First-principles data

At the ωB97M-V//ωB97X-D3(BJ) level, gaseous Al(iPr)Cl (name: chloro(isopropyl)aluminium) (remark: not checked against measurements) shows a vertical ionisation energy (VIE) of 7.40 eV, an electron affinity (vertical) of 1.22 eV, an adiabatic electron affinity of 1.63 eV and an anion vertical detachment energy of 1.90 eV.